Calculated properties

formula & symmetry & case & theory & result \\
\hline
Zr2Ti2GeSi & P4mm & - & WC & DOS near E$_F$ (about ±0.2 eV) 0.890 states/eV per atom \\
ZrTa$_3$Al$_2$ & Fmm2 & - & HISS & DOS near E$_F$ (about ±0.2 eV) 0.368 states/eV per atom \\
Nb$_2$GeC MAX phase & P6$_3$/mmc & - & MS0 & DOS near E$_F$ (about ±0.2 eV) 0.340 states/eV per atom \\
W$_2$GeC & P6$_3$/mmc & - & HSE06 hybrid DFT & DOS near E$_F$ (about ±0.2 eV) 0.368 states/eV per atom; VRH shear modulus G 91.02 GPa; Hill Young's modulus E$_H$ 244.8 GPa; single-crystal elastic constant C11 354.6 GPa; single-crystal elastic constant C12 185.6 GPa; single-crystal elastic constant C13 231.4 GPa \\
MoNi$_3$ & Pmmm & - & BLYP & DOS near E$_F$ (about ±0.2 eV) 1.024 states/eV per atom; Fermi velocity averaged over the Fermi surface 2.986 10⁵ m/s \\
Ta3TiCN3 & Pm & - & r2SCAN meta-GGA & DOS near E$_F$ (about ±0.2 eV) 0.531 states/eV per atom \\
Sc$_3$O & P6$_3$22 & - & WC & DOS near E$_F$ (about ±0.2 eV) 1.445 states/eV per atom \\
Rh2Zr3Cd & Fmmm & - & GGA-PBEsol & DOS near E$_F$ (about ±0.2 eV) 0.875 states/eV per atom; VRH shear modulus G 37.05 GPa; Hill Young's modulus E$_H$ 101.2 GPa; Poisson's ratio (Voigt–Reuss–Hill average) 0.366; aggregate compressional wave velocity V$_P$ 4.727 km/s; aggregate shear-wave velocity V$_S$ 2.171 km/s \\
CaLa$_2$AgAl$_3$Ge$_2$ & Amm2 & - & r2SCAN meta-GGA & DOS near E$_F$ (about ±0.2 eV) 0.435 states/eV per atom \\
Mo$_3$TiC$_2$Sn$_2$ & P3m1 & - & TM & DOS near E$_F$ (about ±0.2 eV) 0.556 states/eV per atom \\
V$_6$PdSi & Pm$\bar{3}$ & - & GGA-PBEsol & DOS near E$_F$ (about ±0.2 eV) 1.686 states/eV per atom; VRH shear modulus G 86.91 GPa; Hill Young's modulus E$_H$ 229.4 GPa; single-crystal elastic constant C11 355.9 GPa; single-crystal elastic constant C12 140.9 GPa; single-crystal elastic constant C44 75.36 GPa \\
MgCdCu & P4/nmm & on the lattice of MgAgCu & HSE06 hybrid DFT & DOS near E$_F$ (about ±0.2 eV) 0.188 states/eV per atom \\
YPd$_2$Al$_3$ & P6/mmm & - & r2SCAN meta-GGA & DOS near E$_F$ (about ±0.2 eV) 0.369 states/eV per atom; Drude plasma energy ħω_p averaged over directions 5.368 eV; ab-plane unscreened plasma frequency 5.261 eV; unscreened plasma frequency along c 5.576 eV; direction-averaged resistivity scaling figure of merit (ρ$_{0λ}$) 13.07 10⁻¹⁶ Ω m²; basal-plane ρλ 13.15 10⁻¹⁶ Ω m² \\
Li2HfZn3 & P4/mmm & - & WC & DOS near E$_F$ (about ±0.2 eV) 0.517 states/eV per atom \\
InBSb2 & P-4m2 & -1.6% uniaxial strain along [001] & DFT-LDA & DOS near E$_F$ (about ±0.2 eV) 0.100 states/eV per atom; elastic strain energy 1.462 meV per atom; stress along the uniaxial loading direction (positive for tension) -1.257 GPa \\
NiAs-type ScTe & P63/mmc & - & r2SCAN meta-GGA & DOS near E$_F$ (about ±0.2 eV) 0.775 states/eV per atom; Fermi velocity averaged over the Fermi surface 2.960 10⁵ m/s \\
V$_3$NbRu$_2$ & P4/mmm & - & r2SCAN meta-GGA & DOS near E$_F$ (about ±0.2 eV) 1.057 states/eV per atom; Drude plasma energy ħω_p averaged over directions 4.172 eV; ab-plane unscreened plasma frequency 4.267 eV; unscreened plasma frequency along c 3.974 eV; direction-averaged resistivity scaling figure of merit (ρ$_{0λ}$) 10.43 10⁻¹⁶ Ω m²; basal-plane ρλ 10.32 10⁻¹⁶ Ω m² \\
W$_2$Pt & I4/mcm & - & revTPSS & DOS near E$_F$ (about ±0.2 eV) 0.625 states/eV per atom \\
Ta5Pt & Cmmm & - & r2SCAN meta-GGA & DOS near E$_F$ (about ±0.2 eV) 0.735 states/eV per atom; VRH shear modulus G 73.29 GPa; Hill Young's modulus E$_H$ 198.2 GPa; Poisson's ratio (Voigt–Reuss–Hill average) 0.352; aggregate compressional wave velocity V$_P$ 4.283 km/s; aggregate shear-wave velocity V$_S$ 2.046 km/s \\
ScCdPt4 & F-43m & - & optB88-vdW & DOS near E$_F$ (about ±0.2 eV) 0.379 states/eV per atom \\
SbTe5 & P2/m & - & revTPSS & DOS near E$_F$ (about ±0.2 eV) 0.464 states/eV per atom \\
CaAlGa3 & I-4m2 & - & DFT-LDA & DOS near E$_F$ (about ±0.2 eV) 0.261 states/eV per atom \\
BaSnTe & P$\bar{6}$m2 & - & LDA (VWN) & DOS near E$_F$ (about ±0.2 eV) 0.624 states/eV per atom; Fermi velocity averaged over the Fermi surface 5.051 10⁵ m/s; Drude plasma energy ħω_p averaged over directions 3.852 eV; ab-plane unscreened plasma frequency 3.796 eV; unscreened plasma frequency along c 3.962 eV; direction-averaged resistivity scaling figure of merit (ρ$_{0λ}$) 20.13 10⁻¹⁶ Ω m² \\
beta-MoGe2 & I4/mmm & +1.5% shear strain between [001] and [100] & LDA+SOC & DOS near E$_F$ (about ±0.2 eV) 0.250 states/eV per atom; Fermi velocity averaged over the Fermi surface 3.848 10⁵ m/s \\